First-principles data

CuMg2AlTe4 [Pmn21] by r2SCAN+rVV10 => magnetic moment per atom 0.0 μB/atom
α-ThC2 [C2/c] by r2SCAN+rVV10 => magnetic moment per atom 0.0 μB/atom
SiSeS [P21/c] by r2SCAN+rVV10 => magnetic moment per atom 0.0 μB/atom
Bi7Ga16WS32 [I4] by r2SCAN (remark: the magnetic order is undecided) => magnetic moment per atom 0.1 μB/atom
TiFePd6 [P4/mmm] by r2SCAN => magnetic moment per atom 0.6 μB/atom
Nd3FeO6 [Cmc21] by HSE06 (remark: 4f moments left out; the magnetic order is undecided) => magnetic moment per atom 0.5 μB/atom
Ba(C2H2O4)(C2O4)·2H2O [C2/c] by PBE0 => magnetic moment per atom 0.0 μB/atom
PtGeBi [P2/m] by r2SCAN => magnetic moment per atom 0.0 μB/atom
ZrSn [Fm-3m] by r2SCAN => magnetic moment per atom 0.0 μB/atom
Hf2Rh5In [Pbam] by r2SCAN => magnetic moment per atom 0.0 μB/atom
germanium telluride [F-43m] by HSEsol => magnetic moment per atom 0.0 μB/atom
Cr5N6 [P63/mcm] by r2SCAN => magnetic moment per atom 0.0 μB/atom
CaHf23N12 [Pmm2] by PBEsol => magnetic moment per atom 0.0 μB/atom
Sr6Pb2O [P21/c] by r2SCAN+rVV10 => magnetic moment per atom 0.0 μB/atom
YBi3Nb12O36 [Cm] by r2SCANh => magnetic moment per atom 0.0 μB/atom
Ba5Ti2N6 [P-1] by r2SCAN => magnetic moment per atom 0.0 μB/atom